DFT results

Calculations on the (110) surface plane of cadmium(II) oxide in Fm-3m (film 10.1 angstroms in thickness) with GGA-PBE yield a surface formation energy of 1.15 J/m2. In experiments on CdO (Fm-3m), the mean surface energy is 0.5 J/m² (rough surface enthalpy from heat of dissolution of powder, heat of solution calorimetry). Calculations on the (110) surface plane of tetragonal silver thiogallate (film 4.0 angstroms in thickness) with PET-OMAD-S (machine-learned potential) yield a surface formation energy of 0.36 J/m2. Calculations on the (11-20) surface plane of K4PtPd in R-3m (film 8.0 angstroms in thickness) with vdW-DF (remark: doubtful: it includes the strain energy of another functional's geometry) yield a surface formation energy of 0.36 J/m2. Calculations on the (010) surface of NiP in Pbca (10.3 Å film) with MACE-MPA-0 (machine-learned potential) yield a surface formation energy of 0.93 J/m2.